Calculated properties

We ran rev-vdW-DF2 on the reaction CH3N(CH2)CH2* → CH3N(CH)CH2* + H* on Al-terminated NiAl(100) (remark: not checked against measurements) and found that its ΔrE for separately adsorbed species is -0.04 eV. When the reaction Ru(CH3NC(CH3)NCH2)(Me-amd)* → Ru(Me-amd)* + CH3NC(CH3)NCH2* on Ru(10-15) (Me-amd: N,N'-dimethylacetamidinate) is calculated with optB88-vdW//rev-vdW-DF2 (remark: this method puts whole depositions too far uphill), the ΔrE for separately adsorbed species is -0.38 eV. We ran RPBE//rev-vdW-DF2 on the reaction Rh(cod)(Cp)* + H* → Rh(cod)* + CpH* on Rh(100) (cod: 1,5-cyclooctadiene) (remark: this method puts whole depositions too far uphill) and found that its ΔrE for separately adsorbed species is -1.22 eV. We ran r2SCAN+rVV10//rev-vdW-DF2 on the fragmentation of Ir(100)-bound BHOC(CF3)(CHC(CF3)(O)) into BH and hexafluoroacetylacetonate (hfac) adsorbates (hfac: hexafluoroacetylacetonate) (remark: not checked against measurements) and found that its ΔrE for separately adsorbed species is -0.56 eV. When the reaction HfCp(NH)Cl* → Hf(NH)Cl* + (Cp)* on Hf/N-terminated HfN(100) is calculated with r2SCAN+rVV10//rev-vdW-DF2 (remark: this method puts whole depositions too far uphill), the ΔrE for separately adsorbed species is 0.37 eV. We ran optB88-vdW//rev-vdW-DF2 on AlH(CH3)2(ads) → Al(CH3)2(ads) + H(ads) on RuAl(100) (Al termination, Cl precoverage 5.6 nm⁻²) (lateral cell area: 1.07 nm²) (remark: this method puts whole depositions too far uphill; the search may have missed a lower arrangement of the layer) and found that its ΔrE for separately adsorbed species is -0.01 eV. When the reaction Al(acac)(CH3)2* → Al(CH3)2* + acac* on Al/Cu-terminated η2-CuAl(001) (axes b < c < a) (acac: acetylacetonate) is calculated with RPBE//rev-vdW-DF2 (remark: this method puts whole depositions too far uphill), the ΔrE for separately adsorbed species is 0.39 eV. We ran rev-vdW-DF2 on the H2(a) → 2 H(a) step on a Ni2Al3(10-11) slab with Al termination (remark: not checked against measurements) and found that its ΔrE for separately adsorbed species is -0.80 eV.